Formula; Symmetry; System; Method; Remark; Result
hexagonal Hf (hafnium); P63/mmc; B bound to a monovacancy, B next to 6 Hf, including the vacancy's formation, B taken from B2H6 with release of H2; r2SCAN; "not checked against measurements; a site further from the vacancy may bind it more"; "solution energy without ZPE correction 2.05 eV; ZPE-corrected solution energy 1.72 eV"
orthorhombic IrSi (iridium monosilicide); Pnma; vanadium-for-Si substitution, rich limits set by the pure elements or spontaneous vacancies, ignoring other compounds; optB86b-vdW on r2SCAN geometries; not checked against measurements; "dissolution energy of V from bulk V (Ir-rich) -0.04 eV; dissolution energy of V from bulk V (Si-rich) 1.25 eV"
orthorhombic TiSi2 (titanium disilicide); Fddd; S in an interstitial position (S_i), most stable site, S taken from S2 gas; RPBE on rescaled r2SCAN geometries; "not checked against measurements; the lowest interstitial has a host atom off its site, which may take a high barrier to reach"; "solution energy without ZPE correction 2.02 eV; impurity solution energy after r2SCAN zero-point correction 2.05 eV"
ZrN; Fm-3m; Mg on Zr's site; PBEsol on r2SCAN geometries; not checked against measurements; defect formation energy of dissolved Mg, chemical potentials fixed by bulk Mg and bulk Zr 1.59 eV
cubic AuAl2 (purple plague); Fm-3m; B in an interstitial position (B_i), most stable site, B taken from B2H6 with release of H2; r2SCAN+rVV10 on rescaled r2SCAN geometries; "not checked against measurements; the lowest interstitial has a host atom off its site, which may take a high barrier to reach"; "solution energy without ZPE correction 2.73 eV; impurity solution energy after r2SCAN zero-point correction 2.36 eV"
cubic PtAl2 (platinum dialuminide); Fm-3m; B in an interstitial position (B_i), most stable site, B takes a site of Pt and pushes that atom out, B next to 8 Al, host Pt displaced off the lattice sites, B taken from α-rhombohedral B; r2SCAN+rVV10 on rescaled r2SCAN geometries; "not checked against measurements; the lowest interstitial has a host atom off its site, which may take a high barrier to reach; in the undisturbed crystal it would dissolve less, bind to vacancies much more strongly and perhaps move faster"; solution energy without ZPE correction 1.36 eV
ZrB2; P6/mmm; C trapped at a vacancy of Zr, C next to 3 B, host B displaced off the lattice sites, including the vacancy's formation, C taken from CH4 with release of H2, removed Zr referred to the pure element; RPBE on rescaled r2SCAN geometries; not checked against measurements; "solution energy without ZPE correction 9.63 eV; impurity solution energy after r2SCAN zero-point correction 9.09 eV"
cubic TiRu; Pm-3m; bound F–vacancy pair, with the vacancy on the Ru site,, F next to 1 Ru and 4 Ti, including the vacancy's formation, F taken from HF with release of H2, removed Ru referred to the pure element; r2SCAN+rVV10 on rescaled r2SCAN geometries; not checked against measurements; "solution energy without ZPE correction 2.76 eV; impurity solution energy after r2SCAN zero-point correction 2.70 eV"